{"formula": "rutile TiO2 supercell (8 formula units) containing 1 oxygen vacancy and 1 Ba substituting for Ti", "case": "stress-free monoclinic cell (Cm), most stable ordering examined, axes of the rutile prototype with a ≤ b, constant-strain values for one domain at 0 K", "xc": "LDA", "remark": "the same calculation in r2SCAN+rVV10 missed its lab check; the rutile cell is partly reconstructed; undoped rutile TiO2 comes out much too soft", "lowest principal static dielectric constant": 11.5, "principal static dielectric constant ε2 (ε1 ≤ ε2 ≤ ε3)": 26.1, "largest principal component of the total (electronic + ionic) static dielectric tensor": 33.8}
{"formula": "rutile TiO2 with 2 Zr for Ti in 8 formula units", "case": "one quasi-random cell, stress-free, space group P1, the ideal rutile cell's axes a ≤ b, single domain at 0 K and fixed strain", "xc": "PBEsol", "remark": "the same calculation in r2SCAN+rVV10 missed its lab check; the cell is polar, so this may be a frozen ferroelectric's response; undoped rutile TiO2 comes out much too soft", "lowest principal static dielectric constant": 94.1, "principal static dielectric constant ε2 (ε1 ≤ ε2 ≤ ε3)": 102, "largest principal component of the total (electronic + ionic) static dielectric tensor": 136}
{"formula": "perovskite-type SrTiO3 with 2 Al on the Ti sublattice and 1 vacancy on the O sublattice per 8 formula units", "case": "lowest arrangement found, stress-free, space group Amm2, pseudocubic axes a ≤ b ≤ c, single domain at 0 K and fixed strain", "xc": "r²SCAN+rVV10 with PBEsol's Born charges and ε∞", "remark": "this method missed its lab check; functionals disagree over twofold along one direction; its symmetry isn't settled; omits the quantum motion that keeps real SrTiO3 non-polar", "lowest principal static dielectric constant": 102, "lower bound on the middle principal static permittivity": 83.0, "largest principal component of the total (electronic + ionic) static dielectric tensor": 385}
{"formula": "rutile TiO2 supercell (16 formula units) containing 1 oxygen vacancy and 2 Al substituting for Ti", "case": "lowest-energy config. found, (001) film, +2% biaxial strain, SG Cm, ideal rutile axes a ≤ b, single-domain, 0 K, const. strain", "xc": "LDA", "remark": "the same calculation in r2SCAN+rVV10 missed its lab check; the rutile cell can't hold a distortion that may lower it; a very soft mode makes the permittivity uncertain normal to the film; the cell is polar, so this may be a frozen ferroelectric's response; undoped rutile TiO2 comes out much too soft", "lowest principal static dielectric constant": 77.4, "principal static dielectric constant ε2 (ε1 ≤ ε2 ≤ ε3)": 317, "largest principal component of the total (electronic + ionic) static dielectric tensor": 660}
{"formula": "Ruddlesden-Popper Sr3Zr2O7", "case": "(001) film at -2% biaxial strain, space group Cmc21, the ideal Ruddlesden-Popper cell's axes a ≤ b, single domain at 0 K and fixed strain", "xc": "LDA", "remark": "not checked against measurements", "lowest principal static dielectric constant": 19.1, "principal static dielectric constant ε2 (ε1 ≤ ε2 ≤ ε3)": 27.4, "largest principal component of the total (electronic + ionic) static dielectric tensor": 31.5}
{"formula": "perovskite BaTiO3 with 2 Sn for Ti in 8 formula units", "case": "one quasi-random cell, stress-free, space group Cm, pseudocubic axes a ≤ b ≤ c, single domain at 0 K and fixed strain", "xc": "PBEsol", "remark": "the same calculation in r2SCAN+rVV10 missed its lab check; the cell is polar, so this may be a frozen ferroelectric's response", "lowest principal static dielectric constant": 25.6, "principal static dielectric constant ε2 (ε1 ≤ ε2 ≤ ε3)": 43.4, "largest principal component of the total (electronic + ionic) static dielectric tensor": 46.2}
{"formula": "rutile TiO2 with 2 Y for Ti and 1 O vacancy in 16 formula units", "case": "lowest arrangement found, stress-free, space group P1, the ideal rutile cell's axes a ≤ b, single domain at 0 K and fixed strain", "xc": "LDA", "remark": "the same calculation in r2SCAN+rVV10 missed its lab check; the rutile cell is partly reconstructed; the rutile cell can't hold a distortion that may lower it; the cell is polar, so this may be a frozen ferroelectric's response; undoped rutile TiO2 comes out much too soft", "lowest principal static dielectric constant": 35.3, "principal static dielectric constant ε2 (ε1 ≤ ε2 ≤ ε3)": 72.5, "largest principal component of the total (electronic + ionic) static dielectric tensor": 176}
{"formula": "Be-alloyed rock-salt MgO containing 1 Be in place of Mg per 16 formula units", "case": "(111) film clamped to the lattice of VN, space group Cm, pseudocubic axes a ≤ b ≤ c, single domain at 0 K and fixed strain", "xc": "r²SCAN+rVV10 with PBEsol's Born charges and ε∞", "remark": "this method missed its lab check; r2SCAN+rVV10 misses the rise in permittivity seen in real (Be,Mg)O films", "lowest principal static dielectric constant": 8.94, "principal static dielectric constant ε2 (ε1 ≤ ε2 ≤ ε3)": 9.10, "largest principal component of the total (electronic + ionic) static dielectric tensor": 9.91}
{"formula": "(Y, Al) co-substituted perovskite SrTiO3 (3 Y on Sr sites and 3 Al on Ti sites per 8 formula units)", "case": "constant-strain, single-domain values at 0 K for one stress-free quasirandom P1 structure, pseudocubic axes ordered a ≤ b ≤ c", "xc": "r²SCAN+rVV10 with PBEsol's Born charges and ε∞", "remark": "this method missed its lab check; the cell is polar, so this may be a frozen ferroelectric's response; omits the quantum motion that keeps real SrTiO3 non-polar", "lowest principal static dielectric constant": 41.1, "principal static dielectric constant ε2 (ε1 ≤ ε2 ≤ ε3)": 72.6, "largest principal component of the total (electronic + ionic) static dielectric tensor": 99.3}
{"formula": "rutile-type TiO2–SnO2 superlattice with (110) interfaces", "case": "single-domain P2/m phase at 0 K, repeating sequence of 2 and 1 cation layers, strain clamped at the stress-free state, undistorted rutile axes with a ≤ b", "xc": "PBEsol", "remark": "the same calculation in r2SCAN+rVV10 missed its lab check; the rutile cell can't hold a distortion that may lower it; undoped rutile TiO2 comes out much too soft", "lowest principal static dielectric constant": 20.4, "principal static dielectric constant ε2 (ε1 ≤ ε2 ≤ ε3)": 36.2, "largest principal component of the total (electronic + ionic) static dielectric tensor": 366}
{"formula": "perovskite SrTiO3/BaTiO3 (001) superlattice", "case": "1 and 1 cation planes in turn, stress-free, space group Cm, pseudocubic axes a ≤ b, single domain at 0 K and fixed strain", "xc": "PBEsol", "remark": "the same calculation in r2SCAN+rVV10 missed its lab check; functionals disagree over twofold along one direction; the cell is polar, so this may be a frozen ferroelectric's response; omits the quantum motion that keeps real SrTiO3 non-polar", "lowest principal static dielectric constant": 63.5, "principal static dielectric constant ε2 (ε1 ≤ ε2 ≤ ε3)": 129, "largest principal component of the total (electronic + ionic) static dielectric tensor": 146}
{"formula": "strontium- and tantalum-doped TiO2 anatase (1 Sr and 2 Ta in place of titanium in 16 formula units)", "case": "energetically most favorable arrangement found, stress-free cell (C2), referred to ideal anatase axes with a ≤ b, mechanically clamped single-domain response at 0 K", "xc": "r²SCAN+rVV10 with PBEsol's Born charges and ε∞", "remark": "this method missed its lab check", "lowest principal static dielectric constant": 25.5, "principal static dielectric constant ε2 (ε1 ≤ ε2 ≤ ε3)": 46.8, "largest principal component of the total (electronic + ionic) static dielectric tensor": 50.1}